Computed values

Crystal	Symmetry	System	Functional	Result
Pd$_{2}$LaGe$_{2}$(100) surface	I4/mmm	8.7 Å film	r2SCAN	density of states N(E) averaged over approximately E$_{F}$ ± 0.2 eV 0.582 states/eV per atom
HfZr3O8	Amm2	N substituting for O (site 1 of 6), 6.25% N	vdW-DF-C09	calculated widest gap in the density of states around E$_{F}$ 2.790 eV; calculated E$_{gap}$ (HOMO-LUMO) 0.157 eV